{"compound": "Al3PdZr2", "space_group": "P6_3/mmc", "method": "r2SCAN", "plasma energy ħω_p [eV]": 3.38, "vF,rms [×10⁵ m/s]": 3.98, "ρλ [×10⁻¹⁶ Ω m²]": 18.1, "smallest principal plasma frequency [eV]": 2.90, "Drude plasma energy (maximum over directions) [eV]": 4.17, "ρλ product along the best axis [×10⁻¹⁶ Ω m²]": 12.0}
{"compound": "Ga4RuCo3", "space_group": "Pmmm", "method": "r2SCAN", "highest spin moment in any atom-centred sphere [Bohr magnetons]": 0.90}
{"compound": "LaAgOS", "space_group": "Pcca", "method": "r2SCAN", "conduction-band effective mass [mₑ]": 1.80}
{"compound": "Ca4N2ClF", "space_group": "R-3m", "method": "r2SCAN", "energy spacing of the two uppermost valence bands [eV]": 0.00}
{"compound": "BaInSn3", "space_group": "Cmcm", "method": "r2SCAN", "λ at the reflectance dip [nm]": 740, "R_min at the reflectivity dip [%]": 57}
{"compound": "Ba2Zn3", "space_group": "Cmce", "method": "r2SCAN", "unscreened plasma energy of the conduction electrons [eV]": 3.02, "lowest of the three principal unscreened plasma energies [eV]": 2.47, "first (lowest) plasmon energy [eV]": 8.96, "−Re(ε)/Im(ε) at a wavelength of 633 nm": 0.25, "solar absorptance at zero transmittance [%]": 38, "VLT (10 nm film) [%]": 30}
{"compound": "Ga7Sr2Ge", "space_group": "P-4m2", "method": "r2SCAN", "remark": "metallic, and in good metals electrons carry most of the heat", "bulk modulus divided by modulus of rigidity": 2.19, "P-wave velocity VP [km s⁻¹]": 4.03, "transverse speed of sound [km s⁻¹]": 2.15, "average speed of sound [km s⁻¹]": 2.40, "TD [K]": 258, "κ_min [W m-1 K-1]": 0.61}
{"compound": "Ga2Ru2LaC", "space_group": "P4/mmm", "method": "r2SCAN", "elastic shear modulus [GPa]": 97.2, "E [GPa]": 242, "Poisson's ratio": 0.25, "theoretical density [g/cm³]": 8.48, "bulk modulus (K) [GPa]": 154, "AU": 0.28}
{"compound": "YNi11Si", "space_group": "C2/m", "method": "r2SCAN", "enthalpy of formation [eV per atom]": -0.24}
{"compound": "PbFCl-type barium fluoride iodide", "method": "r²SCAN shifted to the HSE06 gap+SOC", "RI (long-wavelength limit)": 1.90, "high-frequency relative permittivity": 3.63, "refractive index at 589 nm": 1.95, "double refraction at long wavelengths": 0.019, "birefringence value (Δn) at λ = 589 nm": 0.020, "V-number": 30}
{"compound": "Ga5As3S3", "space_group": "Pmm2", "method": "r2SCAN", "mean Bader charge on gallium atoms [e]": 0.99, "mean Bader charge on arsenic atoms [e]": -0.77, "mean Bader charge on sulfur atoms [e]": -0.88}
{"compound": "Ni9LaGe4", "space_group": "I4/mcm", "method": "r2SCAN", "unscreened plasma energy of the conduction electrons [eV]": 2.83, "lowest of the three principal unscreened plasma energies [eV]": 2.57, "first (lowest) plasmon energy [eV]": 15.95, "−Re(ε)/Im(ε) at a wavelength of 633 nm": 0.16, "solar absorptance at zero transmittance [%]": 40, "VLT (10 nm film) [%]": 31}
{"compound": "GaRu5V2B2", "space_group": "P4/mbm", "method": "r2SCAN", "Vzz(V) [×10²¹ V/m²]": 2.83, "η of the EFG at V": 0.34, "magnitude of CQ(V) [MHz]": 3.55, "frequency of the uppermost V NQR line [MHz]": 0.753, "Vzz(Ga) [×10²¹ V/m²]": 2.56, "η of the EFG at Ga": 0.00}
{"compound": "C4H14N12O2", "space_group": "P2_1/c", "method": "r²SCAN+rVV10 shifted to the HSE06 gap", "refractive index n at 39° from [100] (λ = 589 nm)": 1.70, "refractive index nb at 589 nm": 1.71, "589 nm refractive index for polarization 49° off the c-axis": 2.03}
{"compound": "K2CrU2Se6", "space_group": "C2/m", "method": "r²SCAN+rVV10", "theoretical direct band gap [eV]": 0.10, "bandgap calculated with spin–orbit coupling (SOC) [eV]": 0.08}
{"compound": "CaTe2F10", "space_group": "C2/c", "method": "r²SCAN+rVV10", "average Bader volume per Ca atom [Å^3]": 12.1, "average Bader volume per Te atom [Å^3]": 15.6, "average Bader volume per F atom [Å^3]": 13.3}